Task: estimate the DFT (r2SCAN) result for orthorhombic CaMg$_{4}$Cu in Pmma.
Answer: unscreened Drude plasma frequency ħω_p 5.00 eV, minimum unscreened plasma energy over polarizations 3.88 eV, lowest plasmon excitation energy 10.43 eV, plasmonic figure of merit −ε′/ε″ at 633 nm 1.3, absorptance averaged over the solar spectrum in the opaque limit 21 % and T$_{lum}$ (film thickness 10 nm) 28 %

Task: estimate the DFT (r2SCAN) result for rhombohedral La$_{3}$Y$_{3}$MgS$_{8}$ in R$\bar{3}$m.
Answer: unscreened Drude plasma frequency ħω_p 4.17 eV, lowest plasmon excitation energy 1.92 eV, energy width of the transparent range above the plasmon 0.00 eV, absorptance averaged over the solar spectrum in the opaque limit 57 %, T$_{lum}$ (film thickness 10 nm) 80 % and width of the energy range where the principal components of Re ε differ in sign 0.00 eV

Task: estimate the DFT (r2SCAN) result for tetragonal W$_{4}$Rh$_{5}$Zn in P4/mmm.
Answer: unscreened Drude plasma frequency ħω_p 6.36 eV, minimum unscreened plasma energy over polarizations 5.18 eV, absorptance averaged over the solar spectrum in the opaque limit 36 %, T$_{lum}$ (film thickness 10 nm) 12 %, width of the energy range where the principal components of Re ε differ in sign 0.00 eV and interband ε$_{2}$ averaged over 800–2500 nm 30

Q: What does DFT (r2SCAN) give for hexagonal Mg$_{3}$Ag in P6$_{3}$/mmc?
A: The unscreened Drude plasma frequency ħω_p is 7.24 eV, the lowest plasmon excitation energy is 10.75 eV, the plasmonic figure of merit −ε′/ε″ at 633 nm is 1.4, the absorptance averaged over the solar spectrum in the opaque limit is 19 %, the T$_{lum}$ (film thickness 10 nm) is 20 % and the width of the energy range where the principal components of Re ε differ in sign is 0.00 eV.

Q: What does DFT (r2SCAN) give for monoclinic La$_{2}$RuAgGa in P2$_{1}$/m?
A: The unscreened Drude plasma frequency ħω_p is 2.97 eV, the minimum unscreened plasma energy over polarizations is 2.45 eV, the lowest plasmon excitation energy is 12.39 eV, the plasmonic figure of merit −ε′/ε″ at 633 nm is 0.09, the absorptance averaged over the solar spectrum in the opaque limit is 40 % and the T$_{lum}$ (film thickness 10 nm) is 24 %.

Q: What does r2SCAN+rVV10 give for monoclinic La$_{4}$AuSe$_{2}$S in P2/m?
A: The unscreened Drude plasma frequency ħω_p is 2.70 eV, the minimum unscreened plasma energy over polarizations is 2.23 eV, the lowest plasmon excitation energy is 11.78 eV, the plasmonic figure of merit −ε′/ε″ at 633 nm is 0.58, the absorptance averaged over the solar spectrum in the opaque limit is 53 % and the T$_{lum}$ (film thickness 10 nm) is 69 %.

Q: What does DFT (r2SCAN) give for orthorhombic Ni$_{5}$Zn$_{3}$ in Cmmm?
A: The unscreened Drude plasma frequency ħω_p is 4.49 eV, the minimum unscreened plasma energy over polarizations is 3.99 eV, the lowest plasmon excitation energy is 11.36 eV, the plasmonic figure of merit −ε′/ε″ at 633 nm is 0.54, the absorptance averaged over the solar spectrum in the opaque limit is 34 % and the T$_{lum}$ (film thickness 10 nm) is 27 %.

Task: estimate the DFT (r2SCAN) result for hexagonal La$_{3}$Ir$_{2}$PdSn$_{3}$ in P$\bar{6}$2m.
Answer: unscreened Drude plasma frequency ħω_p 2.95 eV, minimum unscreened plasma energy over polarizations 2.35 eV, lowest plasmon excitation energy 13.67 eV, absorptance averaged over the solar spectrum in the opaque limit 47 %, T$_{lum}$ (film thickness 10 nm) 24 % and width of the energy range where the principal components of Re ε differ in sign 0.00 eV

Q: What does DFT (r2SCAN) give for trigonal Hf$_{10}$Si$_{7}$ in P$\bar{3}$1m?
A: The unscreened Drude plasma frequency ħω_p is 2.69 eV, the minimum unscreened plasma energy over polarizations is 2.00 eV, the lowest plasmon excitation energy is 18.45 eV, the absorptance averaged over the solar spectrum in the opaque limit is 47 %, the T$_{lum}$ (film thickness 10 nm) is 28 % and the width of the energy range where the principal components of Re ε differ in sign is 0.00 eV.

Q: What does DFT (r2SCAN) give for orthorhombic ScFe$_{2}$C$_{2}$ in Fddd?
A: The unscreened Drude plasma frequency ħω_p is 3.08 eV, the minimum unscreened plasma energy over polarizations is 2.35 eV, the lowest plasmon excitation energy is 11.10 eV, the absorptance averaged over the solar spectrum in the opaque limit is 47 %, the T$_{lum}$ (film thickness 10 nm) is 25 % and the width of the energy range where the principal components of Re ε differ in sign is 0.00 eV.

Task: estimate the DFT (r2SCAN) result for HfNb3C4 in Cmmm.
Answer: unscreened Drude plasma frequency ħω_p 5.92 eV, lowest plasmon excitation energy 17.94 eV, plasmonic figure of merit −ε′/ε″ at 633 nm 0.09, absorptance averaged over the solar spectrum in the opaque limit 43 %, T$_{lum}$ (film thickness 10 nm) 45 % and width of the energy range where the principal components of Re ε differ in sign 0.00 eV

Q: What does DFT (r2SCAN) give for Co8Ge in I4/mmm?
A: The unscreened Drude plasma frequency ħω_p is 5.21 eV, the minimum unscreened plasma energy over polarizations is 4.90 eV, the lowest plasmon excitation energy is 14.60 eV, the plasmonic figure of merit −ε′/ε″ at 633 nm is 0.53, the absorptance averaged over the solar spectrum in the opaque limit is 30 % and the T$_{lum}$ (film thickness 10 nm) is 20 %.

Task: estimate the DFT (r2SCAN) result for Mn7AuN2 in P4/mmm.
Answer: unscreened Drude plasma frequency ħω_p 3.08 eV, minimum unscreened plasma energy over polarizations 3.03 eV, lowest plasmon excitation energy 12.27 eV, absorptance averaged over the solar spectrum in the opaque limit 53 %, T$_{lum}$ (film thickness 10 nm) 29 % and width of the energy range where the principal components of Re ε differ in sign 0.00 eV

Q: What does DFT (r2SCAN) give for hexagonal ZrV$_{6}$Sn$_{6}$ in P6/mmm?
A: The unscreened Drude plasma frequency ħω_p is 2.24 eV, the minimum unscreened plasma energy over polarizations is 2.08 eV, the lowest plasmon excitation energy is 16.20 eV, the absorptance averaged over the solar spectrum in the opaque limit is 47 %, the T$_{lum}$ (film thickness 10 nm) is 25 % and the width of the energy range where the principal components of Re ε differ in sign is 0.00 eV.

Task: estimate the DFT (r2SCAN) result for Ca2Pd4P3 in I-4m2.
Answer: unscreened Drude plasma frequency ħω_p 3.35 eV, minimum unscreened plasma energy over polarizations 2.14 eV, plasmonic figure of merit −ε′/ε″ at 633 nm 0.06, absorptance averaged over the solar spectrum in the opaque limit 49 %, T$_{lum}$ (film thickness 10 nm) 36 % and interband ε$_{2}$ averaged over 800–2500 nm 23

Task: estimate the DFT (r2SCAN) result for hexagonal yttrium disilicide.
Answer: unscreened Drude plasma frequency ħω_p 7.04 eV, minimum unscreened plasma energy over polarizations 5.28 eV, lowest plasmon excitation energy 15.87 eV, plasmonic figure of merit −ε′/ε″ at 633 nm 0.85, absorptance averaged over the solar spectrum in the opaque limit 30 % and T$_{lum}$ (film thickness 10 nm) 21 %